First-principles data

cubic ZnRh2 (Fd-3m), at the lattice parameters of MgRh2
functional: vdW-DF-cx
maximum local spin moment: 0.000 μ_B

cubic NaMoGa2F6 (Fm-3m)
functional: PBEsol+SOC
maximum local spin moment: 2.476 μ_B
maximum absolute m_orb over all atomic sites: 0.075 μ_B

CsVTe2 (C2/c)
functional: v2-sregTM
maximum local spin moment: 1.937 μ_B

rhombohedral MnPtF6 (R-3), +1% [11-20] uniaxial strain
functional: AM05
maximum local spin moment: 4.454 μ_B

triclinic AgMnInTe3 (P1)
functional: MVS
maximum local spin moment: 4.326 μ_B

cubic Pb2FeNbO6 (Fm-3m)
functional: revTPSS
remark: not the ground state
maximum local spin moment: 4.028 μ_B
expt.: PbFe0.5Nb0.5O3 (alloy, rhombohedral perovskite, R3): ordered moment = 2.55 μB (polycrystal, for Fe, 4.2 K, neutron diffraction)

rhombohedral OsAlCl6 (R-3m), at the lattice parameters of OsTlCl6
functional: MVS
maximum local spin moment: 2.081 μ_B

trigonal Eu2O2Se (P-3m1), -2% [11-20] uniaxial strain
functional: HSE06
maximum local spin moment: 5.971 μ_B
strain energy Es: 3.311 meV per atom
axial stress under uniaxial loading (tensile positive): -2.944 GPa

BaMnWO6 (P312), -1% uniaxial strain along [11-20]
functional: PBEsol+U
maximum local spin moment: 3.096 μ_B

rhombohedral CoCrO3 (R-3)
functional: SOGGA
maximum local spin moment: 2.548 μ_B

Cs3CuF6 (P-1), at 6 GPa
functional: r²SCAN
maximum local spin moment: 1.228 μ_B

orthorhombic VClBr3 (Pmn21), at a pressure of 3 GPa
functional: r2SCAN+D3(BJ)
maximum local spin moment: 0.976 μ_B